Simulation summary

A Ga atom (bonded to 4 O; 3.85 Å from the defect) at an O vacancy (charge 0; the missing O was bonded to 3 Ga; nearest metals Ga at 1.5 Å, Ga at 1.6 Å, Ga at 2.3 Å, In at 3.1 Å and Ga at 3.4 Å) in amorphous In-Ga oxide (In:Ga = 1:5) was studied in LAK on r2SCAN geometries (remark: such values missed their lab check; a learned potential made the glass), where its C_Q(⁷¹Ga) equals 19.3 MHz.